Calculated properties

the reaction Ru(C6H6)(chd)* → Ru(cyclo[CCHCHCHCHCH])(chd)* + H* on Ru(0001) precovered with 1.3 C6H6 per nm² (1.59 nm² cell, chd: 1,3-cyclohexadiene) was studied in RPBE//rev-vdW-DF2 (remark: the barrier may be too high, as the path starts above the reactants' lowest state; the reactant is unbound in this method, so this means little), where its activation barrier from the adsorbed reactant equals 0.59 eV. Within RPBE//rev-vdW-DF2, N2H4* → 2 NH2* on NH-precovered Mo(110) (12.5 NH/nm²) (slab area 1.12 × 10⁻¹⁴ cm² per cell) (remark: the barrier may be too high, as the path starts above the reactants' lowest state; the reactant is unbound in this method, so this means little) is found to have an activation barrier from the adsorbed reactant of 1.40 eV.